tetragonal NiZn₃ (P4/mmm) was studied in PBEsol, where its resistivity times mean free path, ρλ (in the basal plane) equals 8.377 10⁻¹⁶ Ω m² and its resistivity times mean free path, ρλ (along c) equals 8.054 10⁻¹⁶ Ω m².
L12 MgAg₃ (ε_biax = -2.4% in the (001) plane, all other strains zero) was studied in PBEsol, where its resistivity times mean free path, ρλ (in the basal plane) equals 8.441 10⁻¹⁶ Ω m², its resistivity times mean free path, ρλ (along c) equals 8.066 10⁻¹⁶ Ω m² and its mean in-plane stress, positive in tension equals -5.594 GPa.
hexagonal HfMoN₂ (P6̄m2) was studied in r2SCAN, where its resistivity times mean free path, ρλ (in the basal plane) equals 36.12 10⁻¹⁶ Ω m² and its resistivity times mean free path, ρλ (along c) equals 111.0 10⁻¹⁶ Ω m².
Within PBEsol, hexagonal MoP (P6̄m2) (+0.8% strain applied along the [0001] axis) is found to have a resistivity times mean free path, ρλ (in the basal plane) of 12.43 10⁻¹⁶ Ω m², a resistivity times mean free path, ρλ (along c) of 8.958 10⁻¹⁶ Ω m², an energy relative to the unstrained cell of 1.175 meV/atom and a uniaxial stress, positive in tension of 3.244 GPa.